{"formula": "alpha-quartz SiO2", "sg": "P3221", "case": "Hf on Si's site", "xc": "HSE06 hybrid DFT", "remark": "at or just beyond a band edge in HSE06", "(0/−1) charge transition level above the VBM [eV]": 7.77, "(0/−1) charge transition level below the CBM [eV]": 0.01}
{"formula": "triclinic NdMoO4Br", "sg": "P-1", "case": "O-site vacancy (V_O), Wyckoff site 2i, x = 0.18, y = 0.51, z = 0.46", "xc": "DD-RSH-CAM", "remark": "4f levels left out", "(+2/+1) charge transition level above the VBM [eV]": 1.69, "(+2/+1) charge transition level below the CBM [eV]": 2.61}
{"formula": "cooperite (platinum monosulfide)", "case": "interstitial Pt (Pt_i)", "xc": "HSE06 hybrid DFT", "remark": "further charges may be stable", "(+3/+2) charge transition level above the VBM [eV]": 0.17, "(+3/+2) charge transition level below the CBM [eV]": 1.49, "(+2/+1) charge transition level above the VBM [eV]": 0.27, "(+2/+1) charge transition level below the CBM [eV]": 1.39, "(+1/0) charge transition level above the VBM [eV]": 1.03, "(+1/0) charge transition level below the CBM [eV]": 0.62}
{"formula": "monoclinic zirconium dioxide", "case": "Ca-Ca pair (Ca_Zr–Ca_Zr)", "xc": "PBE0", "remark": "the host may rearrange around Ca_Zr–Ca_Zr(0); the host may rearrange around Ca_Zr–Ca_Zr(-1)", "(0/−1) charge transition level above the VBM [eV]": 1.20}